A (11-20) slab of NiF3 (slab thickness of about 10 Å) was studied in HSE03, where its net spin moment equals 0.25 Bohr magnetons per atom. CrZnLa2O6 in R-3, no. 148 was studied in DFT-r2SCAN, where its net spin moment equals 0.20 Bohr magnetons per atom. Within r2SCAN+rVV10, Cu3NiCo (11-20) in R3m, no. 160 (3.7 Å thick film) is found to have a net spin moment of 0.54 Bohr magnetons per atom. Within GAM, NiMnSe4 in C2/m, no. 12 is found to have a net spin moment of 0.48 Bohr magnetons per atom. Within DFT-r2SCAN, Fe2Rh8PtAuGa4 in I4/mmm (remark: doubtful: it relaxed to a cell whose proportions differ from the given one's by over 8%) is found to have a net spin moment of 0.69 Bohr magnetons per atom. Within DFT-HSE06, the (10-10) surface of CoSnF6 in R-3 (7.6 Å film) is found to have a net spin moment of 0.38 Bohr magnetons per atom. FePd8CuNi in Cm was studied in r2SCAN+rVV10, where its net spin moment equals 0.62 Bohr magnetons per atom. half-Heusler NiTmSb (1 1 0) (6.6 Å thick film) was studied in DFT-PBEsol, where its net spin moment equals 0.57 Bohr magnetons per atom. Within DFT-PBEsol, a (100) slab of Al3Mn (thickness of about 9 Å, with substitution of the outermost Al by Ga) is found to have a net spin moment of 0.17 Bohr magnetons per atom. CuGeO3 (0 1 0) in P21/c, no. 14 (6.8 Å thick film) was studied in DFT-r2SCAN (remark: doubtful: two programs disagree under PBEsol), where its net spin moment equals 0.20 Bohr magnetons per atom. In the lab, AlCo2Zr (Fm-3m) shows a saturation moment per atom of 0.152 μB (at 4.2 or 5 K). Within DFT-r2SCAN, AlCo2Zr in Pm-3m, no. 221 is found to have a net spin moment of 0.31 Bohr magnetons per atom. Cu6Pt2Mn (1 0 0) in C2/m, no. 12 (5.3 Å thick film) was studied in DFT-r2SCAN (remark: not the ground state), where its net spin moment equals 0.52 Bohr magnetons per atom. Within DFT-r2SCAN, the (100) surface of IrCo7Ni2 in C2/m (18.7 Å film) is found to have a net spin moment of 1.49 Bohr magnetons per atom. Within DFT-r2SCAN, a (010) slab of Ga2IrO6 (~10 Å thick, indexed on the ordered crystal's axes, outermost O replaced by S) is found to have a net spin moment of 0.11 Bohr magnetons per atom. The (11-20) surface of CoNiCu6 in R3m (5.0 Å film) was studied in DFT-r2SCAN, where its net spin moment equals 0.35 Bohr magnetons per atom. PtMnSe4 in P2/m, no. 10 was studied in r2SCAN+rVV10+SOC, where its net spin moment equals 0.51 Bohr magnetons per atom.